Computed values

Crystal, Space group, Theory, Surface formation energy [J m⁻²]
MnNiGe(311) surface, #216, DFT (r2SCAN), 1.5